## c-In2O3, P substituting for O, charge +2, spin 1/2, about C1 symmetry, nucleus: In with 6 O at 2.10 to 2.26 Å, 3.26 Å from the atom with the most spin
HSE06 results
remark: this charge is never the stable one; the isotropic part lacks core polarization
isotropic part of the ¹¹⁵In hyperfine interaction: 35.1 MHz
axial hyperfine parameter b for indium-115 (with A∥ = a + 2b): 3.14 MHz

## ZnGaInO4 (P2/m), pair made of W substituting for In and a Zn-on-Ga antisite defect, Ga and Zn ordered in rows, charge 0, spin 1, on the In site with 6 O at a mean 2.19 Å, about Cs symmetry, nucleus: In with 6 O at 2.14 to 2.24 Å, 3.34 Å from the atom with the most spin, mean of 2 alike
HSE06 results
remark: sensitive to the k-mesh; the isotropic part lacks core polarization
isotropic part of the ¹¹⁵In hyperfine interaction: 232 MHz
axial hyperfine parameter b for indium-115 (with A∥ = a + 2b): 2.53 MHz

## zinc-blende InP, pair made of Mg substituting for In and a P-on-In antisite defect, charge 0, spin 1/2, about C1 symmetry, nucleus: In with 4 P at 2.55 to 2.60 Å, 6.38 Å from the atom with the most spin
PBEsol on HSE06 geometries results
remark: rough, as it's sensitive to the k-mesh; the isotropic part lacks core polarization
isotropic part of the ¹¹⁵In hyperfine interaction: 67.4 MHz
axial hyperfine parameter b for indium-115 (with A∥ = a + 2b): 3.51 MHz